DFT results

We ran r²SCAN+rVV10 on a Cd3Br2(01-12) slab (P-3m1) (remark: perhaps lowered by a distortion) and found that its surface energy is 0.1 J/m2.

When a ScSiCl(001) slab (P4/nmm) is calculated with r²SCAN+rVV10, the surface energy is 0.2 J/m2.

When a Pd2Ba2H(001) slab (Amm2) is calculated with r2SCAN meta-GGA, the surface energy is 0.4 J/m2.

We ran r2SCAN meta-GGA on the (001) surface of LiBaPd (P4/nmm) and found that its work function is 2.2 eV.

When In2AgI3 (R-3) is calculated with HSE06 hybrid DFT, the calculated least direct gap is 2.66 eV.

We ran r²SCAN+rVV10 on a scheelite-type HfSiO4(112) slab and found that its surface energy is 1.8 J/m2.

When interstitial H in Sr2RhTaO6 (P21/c) is calculated with the study of a defect (r²SCAN+rVV10, against HSE06's band edges), the formation energy of interstitial H⁺ at the valence-band top is -0.12 eV.

We ran HSE06 hybrid DFT on SnPb2O6 (P-31m) and found that its calculated band gap is 1.9 eV.